{"formula": "C₁₅H₁₃NO", "sg": "Cc", "xc": "r²SCAN+rVV10", "volume per atom [A^3/atom]": 9}
{"formula": "BaGa3Ge", "sg": "I4mm", "xc": "r²SCAN", "average partial charge on barium by Bader partitioning [e]": 1.25, "average partial charge on gallium by Bader partitioning [e]": -0.18, "average partial charge on germanium by Bader partitioning [e]": -0.71}